{"formula": "alpha-quartz silicon(IV) oxide", "sg": "No. 154", "case": "Ir on the Si site, charge -3, spin 1, about C1 symmetry, nucleus: O with 2 Si at 1.61 Å, 3.37 Å from the atom with the most spin", "xc": "HSE", "remark": "the ground state is unsure", "principal component of A(¹⁷O) with the smallest absolute value [MHz]": -3.81, "intermediate-magnitude principal value of the ¹⁷O hyperfine tensor [MHz]": -3.83, "largest-magnitude principal value of the ¹⁷O hyperfine tensor [MHz]": -6.16, "core spin-polarisation contribution to A_iso(¹⁷O) [MHz]": 0.35}
{"formula": "monoclinic HfO2", "sg": "P21/c", "case": "Mg on Hf's site next to N on O's site, charge +2, spin 1/2, on the O site with 3 Hf at a mean 2.08 Å, about C1 symmetry, nucleus: O with 1 N at 1.31 Å and 2 Hf at 2.15 to 2.44 Å, 1.31 Å from the atom with the most spin", "xc": "HSE", "principal component of A(¹⁷O) with the smallest absolute value [MHz]": 14.1, "intermediate-magnitude principal value of the ¹⁷O hyperfine tensor [MHz]": 15.7, "largest-magnitude principal value of the ¹⁷O hyperfine tensor [MHz]": -94.8, "core spin-polarisation contribution to A_iso(¹⁷O) [MHz]": 28.7}